First-principles data

formula	space group	system	method	cleavage energy Ecl [J/m2]
Se8Ta3V	C2/m, no. 12	sheet, layer number N = 1	PBE+D3(BJ)	0.55